Calculated properties

compound	system	method	remark	¹⁷O NMR quadrupolar coupling parameter C_Q [MHz]
amorphous InGaZnO4 generated with a cooling rate of 3 K/ps	O atom (bonded to 2 In, 1 Ga and 1 Zn; 2.70 Å from the defect) at an O vacancy holding one H (charge -1; as H on metal; the missing O was bonded to 2 Ga and 2 Zn; nearest metals Zn at 1.3 Å, Zn at 1.6 Å, Ga at 2.3 Å, In at 2.8 Å and Ga at 3.2 Å)	LAK on r2SCAN geometries	such values missed their lab check; a learned potential made the glass; it may ionize in a larger cell; metals trap two of the electrons, and in HSE06 such forms are almost never as stable as charge +1	3.51